Crystal; System; Theory; Remark; net growth per cycle (GPC) of Rh at 200 °C [atoms/nm²]; net growth per cycle (GPC) of Rh at 300 °C [atoms/nm²]; net growth per cycle (GPC) of Rh at 400 °C [atoms/nm²]
thermal ALD Rh on Rh(111), pulse sequence [RhCl(PF3)2]2 → N2H4; doses: 10 Pa for 2 s then 100 Pa for 10 s, with 5 s purges; a mean-field microkinetic model on r²SCAN+rVV10//rev-vdW-DF2 (worse than guessing on published processes); "this model missed its lab check; the slab's lower magnetic state isn't used; self-limited growth"; 0.40; 3.5; 3.9